Simulation summary

compound & space group & case & theory & remark & result \\
\hline
TiCr2AlC2 & P63/mmc & (10-10) surface plane & r²SCAN & - & E_vac − EF 4.27 eV \\
ordered In0.5Ga0.5Bi & I-42d & - & r²SCAN & - & volume per atom 35.1 Å3/atom \\
MgNi4O8 & R-3m & (0001) surface plane & HSE06, as a correction to r2SCAN+U & - & electron affinity χ calculated with HSE06 3.36 eV; ionisation energy calculated with HSE06 5.30 eV \\
AgAl3As2Te2 & P-4m2 & - & HSE06 with spin-orbit coupling where it matters, at 300 K & - & HSE06 density-of-states hole mass mdh 1.07 m0 \\
CsAg & Pm-3m & - & r²SCAN & - & volume per atom 43.6 Å3/atom \\
RbPrCdTe3 & Cmcm & - & DD-r2SCANH & 4f levels left out & computed band gap 2.54 eV \\
Pb3SnTe4 & R-3m & - & r2SCAN+rVV10 & - & formation energy per atom -0.44 eV per atom \\
tetragonal CsPb2Cl5 & I4/mcm & (001) surface & r2SCAN+rVV10 & - & E_surf 0.25 J/m2 \\